rev-vdW-DF2 run on α-cristobalite SiO2(101) with 4.9 single silanols per nm², band of the O-H stretch of weakly hydrogen-bonded OH bonded to Hf and Si (one mode per cell) at the reacting site after the step O-HfBr3* + NH3 → O-HfBr2(NH2)* + HBr (earlier: HfBr4 binds at O-H and loses Br as HBr), 1.6 nm² cell (remark: the product may have lower forms) finished: mean length of the stretching bonds = 0.981 Å
rev-vdW-DF2 run on amorphous InGaZnO4 with 6.9 OH per nm², band of the Ga-O stretch of O bonded to Ga and Si (mixed with the Si-O stretch of O bonded to Ga and Si; one mode per cell) at the reacting site before the step O-SiH3* + H2O → O-SiH2(OH)* + H2 (earlier: SiH3(NiPr2) binds at O-H and loses NiPr2 as HNiPr2), 1.2 nm² cell (remark: one small patch, and a learned potential made the glass) finished: mean length of the stretching bonds = 1.806 Å
rev-vdW-DF2 run on pristine Ru(0001), band of the symmetric Ru-Mo stretch of Mo bonded to two Cl and four Ru (mixed with the symmetric Mo-Cl stretch of Cl bonded to Mo and Ru; one mode per cell) at the reacting site after the step MoCl3* → MoCl2* + Cl* (earlier: MoCl5 dissociates at its bond to Cl, then the fragment gives Cl to the face), 1.0 nm² surface cell (remark: other bonds also changed, which the equation doesn't show; the product may have lower forms) finished: mean length of the stretching bonds = 2.334 Å
rev-vdW-DF2 run on (2×1) reconstruction of clean Si(001), band of the Si-H stretch of SiH bonded to B, two Si and Sn (one mode per cell) at the reacting site after the step BH3(g) → BH2* + H* (at the two atoms of one dimer (bare Si and bare Sn)), 2.4 nm² surface cell (remark: the product may have lower forms) finished: mean length of the stretching bonds = 1.519 Å
r2SCAN+rVV10 run on hydroxylated monoclinic HfO2(-111), with 2.3 terminal OH and 2.3 bridging OH per nm², band of the Hf-O stretch of O bonded to Hf and Ta (mixed with the antisymmetric Hf-O stretch of O bonded to three Hf and Ta; one mode per cell) at the reacting site after the step O-H* + TaCl5 → O-TaCl4* + HCl, 1.3 nm² cell (remark: the product may have lower forms) finished: mean length of the stretching bonds = 2.110 Å, Cartesian force constant between the bond's two atoms (along the bond) = 5.7 eV/Å², share of the named motion in the band = 46 %
r2SCAN+rVV10 run on β-Si₃N₄(0001) with 6.0 NH₂/nm² and 6.0 NH/nm², band of the Si-N stretch of NH2 bonded to Si (one mode per cell) at the reacting site after the step N-H* + SiH3(NiPr2) → N-SiH3* + HNiPr2, 1.5 nm² surface cell (remark: the product may have lower forms) finished: mean length of the stretching bonds = 1.727 Å, Cartesian force constant between the bond's two atoms (along the bond) = 20.3 eV/Å²
r2SCAN+rVV10 run on Mo(110)-(2×1)-O with O in threefold hollows at half-monolayer coverage, band of the Mo-O stretch of OH bonded to three Mo (one mode per cell) at the reacting site after the step H2O → OH* + H* (H2O dissociates at a bond to H), 1.1 nm² surface cell (remark: the product may have lower forms) finished: mean length of the stretching bonds = 2.199 Å, Cartesian force constant between the bond's two atoms (along the bond) = 5.7 eV/Å²
rev-vdW-DF2 run on hydroxylated (0001) surface of α-Al₂O₃ at a bridging OH coverage of 15.3 nm⁻², band of the O-H stretch of hydrogen-bonded OH bonded to two Al (2 modes per cell) at the reacting site before the step O-H* + HfBr4 → O-HfBr3* + HBr, 1.4 nm² surface cell finished: mean length of the stretching bonds = 0.986 Å